According to B2GP-PLYP-D3(BJ)//ωB97X-D3(BJ), the gas-phase ion-pair formation e⁻ + HiPr-fmd → (CH3)2CHNCHNH⁻ + iPr⁺ + e⁻ (parent molecule: N,N'-diisopropylformamidine) (remark: not checked against measurements) has a thermochemical onset at 0 K of 8.81 eV.
According to ωB97M-V/SMD//B3LYP-D4, the second intermediate in the aqueous cleavage of the Ge-H bond of GeH(SiH3)(OH)-H (a cluster model of SiGe) by F⁻ (3 further explicit waters, etchant at 1 mol/L, associative path; at this point: with the bond broken and a new group on the center) has a net atomic charge of the germanium centre from intrinsic atomic orbitals of 1.05 e, a leaving-hydrogen IAO charge of -0.52 e and a Ge-F Wiberg bond order (new bond) of 0.54.
According to PBEsol on r2SCAN geometries, slip by 1/3[1-100] on (0001) in InN (space group P63mc) (in the glide set, with 10×10²⁰ free holes per cm³) (remark: not checked against measurements) has an unstable stacking fault energy γ_usf with relaxation only normal to the slip plane of 1323 mJ/m² and a GSFE at full slip (normal relaxation only) of 67.1 mJ/m².
According to RPBE//rev-vdW-DF2, atomic oxygen adsorbed as a layer on N/Ti-terminated TiN(100) (1.07 nm² cell) (remark: not checked against measurements; may be far too high, as forms that rebuild the surface were set aside) has an E_f per adsorbate at 7.5 nm⁻² (average, referenced to O2(g)) of -2.15 eV.
At the rev-vdW-DF2 level, SiClF2 adsorbate on IrSi(011) with Si termination, indexed with axes b < a < c (remark: some starts fell apart, so it may be short-lived) shows a net atoms-in-molecules (AIM) charge of the adsorbate of 0.13 e, a ΔΦ (after minus before adsorption) at one adsorbate per 1.57 nm² of 0.14 eV and an upper end of the adsorbate's harmonic vibrational spectrum of 859 cm-1.
At the r2SCAN + T-matrix and Boltzmann transport level, substitutional hydrogen on the nitrogen site in wurtzite aluminum nitride (charge -1, 1 unpaired electron, H relaxed off the site, like an interstitial beside a vacancy, no free-carrier scattering, 1e20 defects/cm³) (remark: this method missed its lab check on dopants that give free carriers; leaves out scattering by the defect's spin or reorientation; the change in the bonds probably reaches beyond the atoms calculated) shows a mode-averaged phonon scattering rate at 2 THz due solely to defect-induced mass disorder of 0.024 ns⁻¹, a mode-averaged phonon scattering rate at 3 THz due solely to defect-induced mass disorder of 0.12 ns⁻¹, a mode-averaged phonon scattering rate at 4 THz due solely to defect-induced mass disorder of 0.35 ns⁻¹, a mode-averaged phonon scattering rate at 6 THz due solely to defect-induced mass disorder of 1.6 ns⁻¹, a mode-averaged phonon scattering rate at 8 THz due solely to defect-induced mass disorder of 7.4 ns⁻¹ and a mode-averaged phonon scattering rate at 12 THz due solely to defect-induced mass disorder of 6.0 ns⁻¹.
At the HSE06 on r2SCAN+rVV10 geometries level, layered hexagonal (held flat) Ga0.75Sc0.25N with La on 4.17% of the cation sites (stress-free, one quasi-random Ga34Sc12La2N48 cell) (remark: not checked against measurements) shows an E_VBM − E_VBM(wurtzite), aligned at the anions of 0.70 eV and a CBO with respect to the wurtzite phase (anion-aligned, positive if higher than in wurtzite) of -0.19 eV.
According to PBEsol ΔSCF on HSE06 geometries, a Ga atom (bonded to 2 P at 2.39 Å and 2 As at 2.45 Å; 0.7 Å into the GaAs from the interface) in a stack of pseudomorphic In0.5Ga0.5P on GaAs(001) (remark: atoms' shifts narrowly missed their lab check; one small model of the interface; the alloy is an ordered stand-in) has a Ga 2p chemical shift from the average binding energy in the bulk-like region of the GaAs of 0.06 eV, an initial-state Ga 2p CLS (vs. GaAs interior average) of 0.01 eV and a ΔBE(Ga 2p) from final-state screening (vs. GaAs interior average) of 0.05 eV.
At the optB88-vdW//rev-vdW-DF2 level, splitting of Si2H6(ads) into 2 SiH3(ads) fragments over Si-terminated tetragonal MoSi2 (112) (remark: the same calculation in rev-vdW-DF2 missed its lab check; DFT didn't follow the whole path) shows an activation barrier relative to the adsorbed reactant of 0.67 eV and an ETS relative to the gas-phase reactant of 0.20 eV.
According to HSE06 on r2SCAN+rVV10 geometries, NaCl-type AlN with 16.7% Ca and 16.7% Ti substitution on the cation sublattice (stress-free, one quasi-random Al32Ca8Ti8N48 cell) (remark: not checked against measurements) has an E_VBM − E_VBM(wurtzite), aligned at the anions of 0.13 eV and a CBO with respect to the wurtzite phase (anion-aligned, positive if higher than in wurtzite) of -0.20 eV.
At the r2SCAN + a Boltzmann size-effect model level, D022 Al3Nb (space group I4/mmm) ((001) top surface, current along [100], single crystal with fully diffuse surfaces, D022 structure) (remark: not checked against measurements; its bulk resistivity comes from a calculation that missed its lab check) shows a thin-film resistivity at 295 K and 5 nm thickness of 70.2 μΩ-cm, a thin-film resistivity at 295 K and 10 nm thickness of 49.8 μΩ-cm and a thin-film resistivity at 295 K and 20 nm thickness of 38.4 μΩ-cm.
At the ωB97M-V//ωB97X-D3(BJ) level, CF2ClI⁻(g) → CF2I(g) + Cl⁻(g) (remark: not checked against measurements) shows a dissociation energy at 0 K of 1.24 eV.
At the ωB97M-V//ωB97X-D3(BJ) level, gaseous MoCl4(OtBu)⁻ (anion of: (tert-butoxo)tetrachloromolybdenum) shows a GS spin multiplicity of 3.
According to r2SCAN+rVV10, one Kr atom in densified amorphous SiO2 (at one cell's lowest site, centred 2.42 Å from the nearest atom of the undisturbed glass, closest contact Kr to O 2.82 Å, at rest) (remark: the glass is a bond-switching model) has a net charge on the Kr atom by Bader partitioning of 0.02 e, a maximum atomic displacement of the glass of 0.41 Å and a deformation energy of the glass of 0.28 eV.
According to r2SCAN ΔSCF on r2SCAN+rVV10 geometries, an O atom (in C4CoO4; bonded to C, and to Si of the surface) of reacted Co2(CO)8 (split into 2 × C4CoO4 (on Co and Si)) on adsorbate-free CoSi2(111) cut to expose an intact Si-Co-Si sandwich layer (coverage 0.91 per nm²) (remark: its lab check passed, but had no case like this; other products may be lower) has an O 1s core-electron binding energy (CEBE) from EF on a scale anchored to one measured line of 532.21 eV.
According to LAK + defect scattering theory, substitutional bismuth in tantalum (space group Im-3m) has a residual resistivity per atomic percent in the dilute limit of 8.76 μΩ cm per at.%.
According to DFT-PBEsol, tetragonal (P42/nmc) Hf0.5Zr0.5O2 doped with La on 6.25% of the cation sites, with compensating vacancies on 1.56% and uncompensated vacancies on 1.56% of the O sites (stress-free, one quasi-random Hf15Zr15La2O62 cell) (remark: not checked against measurements; the tetragonal cell is distorted, and is tetragonal only on average; the cell is held, and may deform if free; the atoms moved further after the cell was relaxed, which leaves some stress) has a direction-averaged optical permittivity of 5.55.
According to DFT-HSE06, the Cl dopant at the O site of amorphous In-Zn-O with cation ratio In:Zn = 1:3 (at an O site originally bonded to Zn at 1.95 Å, Zn at 1.98 Å, Zn at 2.01 Å, In at 2.22 Å) (remark: a learned potential made the glass; not checked against measurements; one site in one model) has a charge-state transition level (1-/1+) under the CBM of -1.52 eV.
According to LAK on r2SCAN geometries, an O atom (bonded to 2 In, 1 Ga and 1 Zn; 3.82 Å from the defect) at an O vacancy (charge +2; the missing O was bonded to 3 In and 1 Zn; nearest metals In at 2.3 Å, In at 2.3 Å, Zn at 2.6 Å, In at 2.6 Å and In at 3.7 Å) in amorphous phase of In-Ga-Zn-O with 5:1:3 cation stoichiometry (remark: such values missed their lab check; a learned potential made the glass) has a ¹⁷O NMR quadrupolar coupling parameter C_Q of 1.73 MHz.
At the r2SCAN + T-matrix and Boltzmann transport level, C on O's site in wurtzite ZnO (space group P63mc) (neutral, 2 unpaired electrons, averaged over directions) (remark: this method missed its lab check; leaves out scattering by the defect's spin or reorientation; the change in the bonds probably reaches beyond the atoms calculated) shows a κph (T = 300 K, n_def = 1 × 10¹⁷ cm⁻³) of 48.1 W/m·K, a lattice thermal conductivity at room temperature for a defect concentration of 1 × 10¹⁸ cm⁻³ of 47.9 W/m·K, a lattice thermal conductivity (LTC) with 1 × 10^19 defects/cm^3 at room temperature of 46.2 W/m·K, a lattice contribution to the thermal conductivity at room temperature with 1 × 10²⁰ defects per cm³ of 36.0 W/m·K and a kL (300 K, defect conc. 1e21 cm⁻³) of 15.7 W/m·K.
At the harmonic transition-state theory on RPBE//rev-vdW-DF2 level, dissociation of adsorbed SiCl3CH2CHCH2 into adsorbed SiCl2CH2CHCH2 and an adsorbed Cl atom on Ni-terminated δ-Ni2Si(100) (axes b < a < c) shows a log10 k_fwd (s⁻¹) at 200 °C of 6.6, a log10 k_fwd (s⁻¹) at 300 °C of 7.6, a log10 k_fwd (s⁻¹) at 400 °C of 8.3, a log10 of the reverse reaction rate per site in s⁻¹ at unit coverages and 300 °C of -0.4 and a log10 of the reaction probability per incident gas molecule at 300 °C of -8.3.
According to HSE06 on r2SCAN geometries, the 90 O atoms in amorphous phase of In-Ga-Zn-O with 1:1:2 cation stoichiometry (defect-free, quenched sample 4) (remark: such values missed their lab check; a learned potential made the glass) has a site-averaged absolute value of C_Q for ¹⁷O (all O sites) of 3.69 MHz, a mean oxygen-17 quadrupolar coupling magnitude C_Q for the 37 atoms with 3 metal nearest neighbours of 4.72 MHz and a mean oxygen-17 quadrupolar coupling magnitude C_Q for the 53 atoms with 4 metal nearest neighbours of 2.97 MHz.
According to DFT-r2SCAN, Ru-site Al at the (110) generalized stacking fault, at the energy maximum along the [001] slip path, in ruthenium aluminide (space group Pm-3m) (remark: not checked against measurements; this method probably overstates the magnetism; the straight path's top, though a path that relaxes sideways is lower) has a segregation energy at the site closest to the fault plane (negative = bound) of 0.345 eV and a segregation energy at the lowest-energy site near the fault (negative = bound) of -0.019 eV.
At the rev-vdW-DF2 level, the band of the bend of SiH bonded to three Si (6 modes per cell) at the reacting site after the step SiHCl3(g) → SiHCl2* + Cl* (at two bonded surface atoms (bare Si and bare Si)) on otherwise H-terminated Si(110) (1.3 nm² cell) (remark: the product may have lower forms) shows an ω_harm (intensity-weighted mean) of 607 cm-1.
According to HSE06 + transition-state theory with r2SCAN prefactors, interstitial H in loosely packed, low-density amorphous InGaZnO4 (5.24 g/cm³) (168-atom sample no. 2) (remark: a learned potential made the glass; the activation energy is too high, to judge by measurements) has a log10 diffusion coefficient (cm²/s) of the defect with charge +1 at T = 100 °C of -16.0, a log10 diffusion coefficient (cm²/s) of the defect with charge +1 at T = 200 °C of -13.2, a log10 diffusion coefficient (cm²/s) of the defect with charge +1 at T = 300 °C of -11.3 and a log10 diffusion coefficient (cm²/s) of the defect with charge +1 at T = 400 °C of -10.0.
At the PBEsol on r2SCAN geometries level, migration of the zinc interstitial in zirconium nitride (space group Fm-3m) (remark: not checked against measurements) shows an Em (3D) of 1.82 eV, a formation energy of the highest transition state for Zn migration, referenced to bulk Zn of 9.94 eV, an energy of the true interstitial relative to the lowest-energy configuration, in which it occupies a host site of 0.58 eV and an Em for the direct interstitial mechanism, solute never residing on a host site of 1.24 eV.
According to r2SCAN on HSE06 geometries, a native oxygen interstitial in beta-gallium oxide (space group C2/m) (charge -1, spin 1/2, about Ci symmetry, nucleus: Ga with 5 O at 1.86 to 2.00 Å, 2.0 Å from the atom with the most spin, mean of 2 alike) (remark: this charge is never the stable one) has a ⁶⁹Ga quadrupole coupling constant of -17.8 MHz and a net spin within the atom's Voronoi cell of -0.009 electrons.
According to r2SCAN-D4/SMD//B3LYP-D4 with no outer waters, the aqueous conversion of [In(C7H5O2)(H2O)5]²⁺ (octahedral, singlet, ligand bound by 1 carboxyl O) to [In(C7H5O2)(H2O)4]²⁺ (octahedral, singlet, ligand bound by 2 carboxyl O) (balanced by liquid water; ligand, in any protonation state: benzoate) (remark: not checked against measurements) has a ΔG° at 25 °C of 15.3 kJ mol⁻¹.
According to DFT-r2SCAN, an O atom (bonded to 3 Ga; 2.78 Å from the defect) at an O vacancy holding one H (charge +1; as H on metal; the missing O was bonded to 2 Ga and 1 Zn; nearest metals Ga at 2.0 Å, Ga at 2.0 Å, Zn at 2.9 Å, Ga at 3.2 Å and Ga at 3.3 Å) in amorphous phase of In-Ga-Zn-O with 1:3:2 cation stoichiometry (remark: not checked against measurements; a learned potential made the glass; without the cell's charged background, about 0.2 eV higher per unit of positive charge; with the core hole its sign may differ) has an O 1s XPS binding energy shift (initial-state approximation) referenced to the mean of all O sites in the defect-free film of 0.81 eV and an initial-state oxygen 1s core-electron binding energy minus that of the same atom without the defect of 0.27 eV.
At the DFT-HSE06 level, a vacancy of O next to a vacancy of Si in HfSiO4 (space group I41/amd) (charge -1, spin 1/2, about C1 symmetry, nucleus: Si with 4 O at 1.62 to 1.63 Å, 3.74 Å from the atom with the most spin) (remark: this charge is never the stable one) shows a net spin within the atom's Voronoi cell of 0.010 electrons, a l = 0 projected spin population in the atom's PAW sphere of 0.003 electrons, an integrated p spin density inside the atomic PAW sphere of 0.006 electrons and a Nd↑ − Nd↓ in the atom's PAW sphere of 0.003 electrons.
At the DFT-r2SCAN level, m-Hf0.5Zr0.5O2 (space group P21/c) with substitutional V at 6.25% of cation sites and N at 3.12% of anion sites (stress-free, one quasi-random Hf15Zr15V2O62N2 cell) shows a tr(ε^S)/3 (static, relative) of 19.8, a minimum principal value of the static relative permittivity tensor at fixed strain of 16.9, a middle principal static relative permittivity at fixed strain of 21.1 and a largest principal static dielectric constant at fixed strain of 21.4.
According to HSE06 + one-dimensional multiphonon theory, the hydrogen-nitrogen pair (H_i–N_i) in monoclinic hafnium oxide (net spin 0 μB at charge +2 and 1 μB at charge +1, in a metastable form at charge +2) (remark: one charge is never the lowest (negative U); one vibration describes it poorly; the host also self-traps holes; such values missed their lab check badly, and real capture can be far faster) has a hole capture cross-section σp at room temperature via direct multiphonon emission, defect charge q = +1 before capture of 2.2e-18 cm², a hole capture cross-section σp at 150 K via direct multiphonon emission, defect charge q = +1 before capture of 2e-19 cm², a hole capture cross-section σp at 450 K via direct multiphonon emission, defect charge q = +1 before capture of 6.6e-18 cm², a nonradiative hole capture coefficient at room temperature, direct multiphonon emission, for a centre initially in charge state +1 of 1.4e-11 cm³/s and an activation energy of the hole capture cross section near 300 K for charge state +1 of 0.08 eV.